DFT results

rhombohedral ordered In0.25Al0.75P0.5Sb0.5 (space group R3m, rhombohedral), (11-20)-oriented surface, 4.2 Å film; HSE; valence band maximum below the vacuum level: 5.87 eV